Calculated properties

We ran a dielectric-dependent hybrid + SOC on the junction between β-AlGaO₃ and β-(AlₓGa₁₋ₓ)₂O₃ (x = 0.375), coherently strained to (001)-oriented β-AlGaO₃ and found that its E_c(β-Al₀.₇₅Ga₁.₂₅O₃) - E_c(β-AlGaO₃) is -0.281 eV, its calculated energy gap of β-AlGaO₃ is 6.35 eV and its calculated energy gap of β-Al₀.₇₅Ga₁.₂₅O₃ is 5.99 eV.

We ran HSE06 + SOC on Zn0.375Cd0.625Se/Zn0.375Cd0.3125Mg0.3125Se on InP(001) and found that its E_c(Zn₀.₃₇₅Cd₀.₃₁₂₅Mg₀.₃₁₂₅Se) - E_c(Zn₀.₃₇₅Cd₀.₆₂₅Se) is 0.396 eV, its E_v(Zn₀.₃₇₅Cd₀.₆₂₅Se) - E_v(Zn₀.₃₇₅Cd₀.₃₁₂₅Mg₀.₃₁₂₅Se) is 0.262 eV, its calculated energy gap of Zn₀.₃₇₅Cd₀.₆₂₅Se is 1.62 eV and its calculated energy gap of Zn₀.₃₇₅Cd₀.₃₁₂₅Mg₀.₃₁₂₅Se is 2.28 eV.